Calculated properties

gaseous ZrH2; PBE0-D3(BJ) (remark: a ground state's spin is unsure); d_Zr-H (central atom-ligand bond): 1.859 Å; intrinsic atomic orbital (IAO) charge of the central Zr atom: 0.67 e; q_Bader(Zr), central atom: 1.15 e
bimolecular gas-phase exchange ZrCl4 + Si2H6 → ZrHCl3 + SiH3SiH2Cl; ωB97X-D3(BJ); r_Zr–H (new bond in product 1): 1.82 Å; Mayer bond index for the Zr-H bond formed in the first product: 0.98; q_Hirshfeld(Zr) in product 1: 0.64 e; r_Si–Cl (new bond in product 2): 2.06 Å; Si–Cl Mayer bond order in the second product (new bond): 1.11; Hirshfeld net atomic charge on the silicon atom at the site of reaction in the second product: 0.25 e
gaseous ZrHCl3⁻, doublet, anion of: trichlorohydridozirconium; ωB97X-D3(BJ); distance between Zr and H: 1.882 Å; smallest zirconium–chlorine internuclear separation (central atom to ligand): 2.427 Å; largest Zr–Cl separation between centre and ligand: 2.439 Å; minimum Cl-Zr-Cl angle: 105 degrees; largest angle subtended at Zr by two Cl atoms: 131 degrees; smallest angle subtended at zirconium by its chlorine and hydrogen neighbours: 97 degrees
gaseous ZrH2Cl2, name: dichlorodihydridozirconium; ωB97X-D3(BJ); distance between the central Zr atom and a coordinating H atom: 1.833 Å; distance between the central Zr atom and a coordinating Cl atom: 2.316 Å; θ_Cl-Zr-Cl: 116 degrees; ∠Cl–Zr–H: 108 degrees; θ_H-Zr-H: 109 degrees